| Crystal | Symmetry | System | Theory | Remark | ⁶⁹Ga isotropic hyperfine coupling [MHz] | Axial hyperfine coupling constant b of ⁶⁹Ga (with A∥ = a + 2b) [MHz] |
|---|---|---|---|---|---|---|
| wurtzite GaN | P63mc | Ga on N's site, charge +3, spin 1/2, about Cs symmetry, nucleus: Ga with 4 N at 1.92 to 1.96 Å, 4.63 Å from the atom with the most spin, mean of 2 alike | DD-PBE0 on HSE06 geometries | this charge is never the stable one; the isotropic part lacks core polarization | 24.1 | 4.09 |